First-principles data

Calculations on MgRhZn in #6 with PET-MAD-S 1.6 (machine-learned potential) (remark: doubtful) yield a V/N of 15 Å^3/atom.